Calculations on Ca2IrPd3Sb4 (calcium iridium palladium antimonide) (space group P-4m2) with r2SCAN meta-GGA yield a colour CIELAB (L*) of 72, a colour CIELAB (a*) of 12, a colour CIELAB (b*) of 11 and a colour CIELAB (C*) of 16. With r2SCAN meta-GGA, we obtain for Sr8PdGe2 (strontium palladium germanide) (space group C2/m) a colour CIELAB (L*) of 70, a colour CIELAB (a*) of 2, a colour CIELAB (b*) of -4 and a colour CIELAB (C*) of 4. With r2SCAN meta-GGA, we obtain for Sc6MgTe2 (scandium magnesium telluride) (space group P-62m) a colour CIELAB (L*) of 72, a colour CIELAB (a*) of 4, a colour CIELAB (b*) of 3 and a colour CIELAB (C*) of 5. Calculations on intermetallic Ca5Al2 (space group R-3m) with r2SCAN meta-GGA yield a colour CIELAB (L*) of 78, a colour CIELAB (a*) of -4, a colour CIELAB (b*) of 8 and a colour CIELAB (C*) of 9. Calculations on intermetallic Zr5CoPt2 (space group Pbam) with r2SCAN meta-GGA yield a colour CIELAB (L*) of 78, a colour CIELAB (a*) of 0.00, a colour CIELAB (b*) of 3 and a colour CIELAB (C*) of 3. Calculations on La5Ni2Te (lanthanum nickel telluride) (space group I4/mcm) with r2SCAN meta-GGA yield a colour CIELAB (L*) of 77, a colour CIELAB (a*) of -3, a colour CIELAB (b*) of 3 and a colour CIELAB (C*) of 4. With r²SCAN+rVV10, we obtain for CaLaTe2 (calcium lanthanum telluride) (space group P63/mmc) a colour CIELAB (L*) of 55, a colour CIELAB (a*) of -6, a colour CIELAB (b*) of -4 and a colour CIELAB (C*) of 7. With r²SCAN+rVV10, we obtain for BaAu2Bi2 (space group P21/m) a colour CIELAB (L*) of 75, a colour CIELAB (a*) of 2, a colour CIELAB (b*) of -4 and a colour CIELAB (C*) of 4.